Simulation summary

CsVF3 (P6_3/mmc, #194) by DFT (PBE) → formation enthalpy -2.62 eV per atom
YFeRh2B2 (P6/mmm, #191) by DFT (r2SCAN) → formation enthalpy -0.59 eV per atom
Ac2NiMnO6 (P4/mmm, #123) by r2SCAN+U → formation enthalpy -2.80 eV per atom
KIr2Ga2 (I4/mmm, #139) by DFT (r2SCAN) → formation enthalpy -0.21 eV per atom
beryllium diphosphate (C2, #5) by r2SCAN+rVV10 → formation enthalpy -2.65 eV per atom
ScRh2Cu5Zn2 (P4/mmm, #123) by DFT (r2SCAN) → formation enthalpy -0.31 eV per atom
ZrGa4 (I4/mmm, #139), without spin polarization by DFT (PBE) → formation enthalpy -0.38 eV per atom
Ca3Pt3CuAs4 (Pmmm, #47) by DFT (r2SCAN) → formation enthalpy -0.94 eV per atom
KNbS2 (R-3m, #166) by r2SCAN+rVV10 → formation enthalpy -1.43 eV per atom
Mg3Mn4O8 (R-3m) by r2SCAN+U → formation enthalpy -2.40 eV per atom
NiHf(BO3)2 (R-3) by DFT (PBE) → formation enthalpy -2.34 eV per atom
potassium hexabromostannate(IV) (P-31m, #162) by r2SCAN+rVV10 → formation enthalpy -1.25 eV per atom; vs measured: K2SnBr6 (phase not stated): formation enthalpy -1218 kJ/mol (298 K)
Cu3Mn5O12 (Immm, #71) by DFT (r2SCAN) → formation enthalpy -1.58 eV per atom
GdFeO3-type barium zirconium trisulfide by DFT (r2SCAN) → formation enthalpy -2.14 eV per atom
KBa2Nb3O10 (Amm2, #38) by DFT (r2SCAN) → formation enthalpy -3.04 eV per atom
Cs2NaAu (R-3m, #166) by DFT (PBE) → formation enthalpy -0.12 eV per atom